HSE06 gives the Sr–Ti complex (Sr$_\text{Hf}$–Ti$_\text{Hf}$) in HfZrO$_{4}$ in #7 (polar orthorhombic phase, Hf and Zr in alternate (001) planes, charge -1, spin 1/2, about C1 symmetry, nucleus: Hf with 7 O at 2.04 to 2.27 Å, 3.14 Å from the atom with the most spin) (remark: this charge is never the stable one) a net spin on the atom (in its Voronoi cell) of -0.004 electrons and a net d spin on the atom (in its PAW sphere) of -0.003 electrons.
DD-PBE0 on HSE06 geometries gives the Ni interstitial (Ni$_\text{i}$) in α-Al$_{2}$O$_{3}$ (charge +1, spin 1/2, about Ci symmetry, nucleus: Ni with 6 O at 2.01 to 2.13 Å and 2 Al at 2.18 Å, part of the defect and with the most spin) a net spin on the atom (in its Voronoi cell) of 0.919 electrons.